dehydrated a-SiO$_{2}$ surface carrying free OH groups (1.4 per nm²) alongside strained, exposed Si atoms, C atom (bonded to H, 2 C and Hf; one of 8 alike) of intact adsorbed Hf(MeCp)2Me(OMe), coverage 0.69 per nm² | PBEsol ΔSCF on r²SCAN+rVV10 geometries (remark: its lab check passed, but had no case like this; one small patch, and a learned potential made the glass; the surface is metastable, as it has a lower form) | C 1s BE (vs. E$_{vac}$ of the adsorbate-free surface, one-point calibration to experiment) 289.79 eV